Compound	Case	Functional	Remark	C_Q (e²qQ/h) of ¹⁷O [MHz]
InGaZnO4 (amorphous, quench rate = 3 K/ps)	O atom (bonded to 3 In and 1 Ga at 1.84 to 2.55 Å), defect-free, quenched sample 7	HSE06 on r²SCAN geometries	such values missed their lab check; a learned potential made the glass	3.77
a-InGaZnO (In:Ga:Zn = 2:2:1)	O atom (bonded to 1 In, 2 Ga and 1 Zn at 1.87 to 2.22 Å), defect-free, quenched sample 5	LAK on r²SCAN geometries	such values missed their lab check; a learned potential made the glass	-1.93
a-InGaO (In:Ga = 3:1)	O atom (bonded to 2 In and 1 Ga; 3.01 Å from the defect) at an O vacancy (charge 0; the missing O was bonded to 1 In and 2 Ga; nearest metals Ga at 1.5 Å, In at 1.9 Å, Ga at 2.4 Å, Ga at 2.7 Å and Ga at 3.5 Å)	HSE06 on r²SCAN geometries	such values missed their lab check; a learned potential made the glass	5.06
a-InGaO (In:Ga = 1:1)	O atom (bonded to 3 In and 1 Ga at 1.86 to 2.32 Å), defect-free, quenched sample 1	r²SCAN with semicore states	such values missed their lab check; a learned potential made the glass	-2.74
amorphous In-Ga-Zn oxide (In:Ga:Zn = 1:4:1)	O atom (bonded to 1 In and 2 Ga; 2.94 Å from the defect) at an O vacancy (charge +2; the missing O was bonded to 3 Ga; nearest metals Ga at 1.8 Å, Ga at 2.1 Å, Ga at 2.3 Å, In at 2.8 Å and Ga at 3.3 Å)	LAK on r²SCAN geometries	such values missed their lab check; a learned potential made the glass; includes a lasting rearrangement of the glass	5.48
a-InGaZnO (In:Ga:Zn = 1:1:4)	O atom (bonded to 2 Ga and 2 Zn; 2.60 Å from the defect) at an O vacancy holding one H (charge -1; as H on metal; the missing O was bonded to 1 In, 1 Ga and 2 Zn; nearest metals Zn at 1.6 Å, In at 1.6 Å, Zn at 2.1 Å, Zn at 2.4 Å and Ga at 2.9 Å)	HSE06 on r²SCAN geometries	such values missed their lab check; a learned potential made the glass; it may ionize in a larger cell; metals trap two of the electrons, and in HSE06 such forms are almost never as stable as charge +1	3.40
a-InGaZnO (In:Ga:Zn = 2:1:1)	O atom (bonded to 3 In and 1 Zn; 3.90 Å from the defect) at interstitial H (charge -1; as a hydroxyl; nearest metals In at 2.4 Å, In at 2.6 Å, Zn at 2.6 Å, In at 2.6 Å and In at 3.3 Å)	HSE06 on r²SCAN geometries	such values missed their lab check; a learned potential made the glass; it may ionize in a larger cell; metals trap two of the electrons, and in HSE06 such forms are almost never as stable as charge +1	-1.99
a-InGaZnO (In:Ga:Zn = 1:3:6)	O atom (bonded to 2 Ga and 1 Zn; 3.07 Å from the defect) at interstitial H (charge -1; as H on metal; nearest metals Zn at 1.7 Å, In at 1.9 Å, Zn at 2.8 Å, Zn at 2.9 Å and Zn at 3.2 Å)	LAK on r²SCAN geometries	such values missed their lab check; a learned potential made the glass; usually not the lowest form at this charge	5.50
a-InGaZnO (In:Ga:Zn = 5:1:3)	O atom (bonded to 2 In and 1 Zn at 1.94 to 2.10 Å), defect-free, quenched sample 3	r²SCAN with semicore states	such values missed their lab check; a learned potential made the glass	5.34
amorphous In2O3	O atom (bonded to 4 In at 2.09 to 2.28 Å), defect-free, quenched sample 1	LAK on r²SCAN geometries	such values missed their lab check; a learned potential made the glass	2.29
a-InGaZnO (In:Ga:Zn = 1:3:2)	O atom (bonded to 2 In and 2 Ga at 1.83 to 2.30 Å), defect-free, quenched sample 5	HSE06 on r²SCAN geometries	such values missed their lab check; a learned potential made the glass	1.52